Calculated properties

Ba4Ir2O9 (P-3m1) by r2SCAN → density of states at the Fermi level 0.17 per eV per atom
Sr2Au3Ga5 (Ibam) by r2SCAN → density of states at the Fermi level 0.36 per eV per atom
PdPt3Se8 (R-3m) by r²SCAN+rVV10 → density of states at the Fermi level 0.062 per eV per atom
LaCo3P2 (Pmmn) by r2SCAN → density of states at the Fermi level 0.54 per eV per atom
BaPtIn (P213) by r2SCAN → density of states at the Fermi level 0.52 per eV per atom
Sc4Pd2CuGa (R-3m) by r2SCAN → density of states at the Fermi level 0.57 per eV per atom
La3Rh2Ir (C2/m) by r2SCAN → density of states at the Fermi level 0.34 per eV per atom
VRh2Pt8 (C2/m) by r2SCAN → density of states at the Fermi level 1.12 per eV per atom
MnSc3N4 (Cmmm) by r2SCAN → density of states at the Fermi level 0.082 per eV per atom
NiCuZnGa (F-43m) by r2SCAN → density of states at the Fermi level 0.32 per eV per atom
Tm6Ni2Sn (Immm) by r2SCAN → density of states at the Fermi level 0.73 per eV per atom
BaAl2Si2 (I4/mmm) by r2SCAN → density of states at the Fermi level 0.19 per eV per atom
CsCr(PO4)2 (C2/m) by r²SCAN+U → density of states at the Fermi level 0.20 per eV per atom
MnFeIr6 (P4/mmm) by r2SCAN → density of states at the Fermi level 0.85 per eV per atom
Y2MnCoSi2 (P-4m2) by r2SCAN → density of states at the Fermi level 0.53 per eV per atom
MgRhZn4 (Pmma) by r2SCAN → density of states at the Fermi level 0.30 per eV per atom
ZrPd9Al2 (P4/mmm) by r2SCAN → density of states at the Fermi level 0.52 per eV per atom
Pt7Zn3 (C2/m) by r2SCAN → density of states at the Fermi level 0.62 per eV per atom
Au2Zn3 (P-3m1) by r2SCAN → density of states at the Fermi level 0.29 per eV per atom
Pd4AuGa (Cmmm) by r2SCAN → density of states at the Fermi level 0.36 per eV per atom
LuMgAu2 (Fm-3m) by r2SCAN → density of states at the Fermi level 0.42 per eV per atom
CaIrSi (P4/nmm) by r2SCAN → density of states at the Fermi level 0.47 per eV per atom
Ni3Zn2B (C2/m) by r2SCAN → density of states at the Fermi level 0.42 per eV per atom
HfPt2Cu (P4/mmm) by r2SCAN → density of states at the Fermi level 0.23 per eV per atom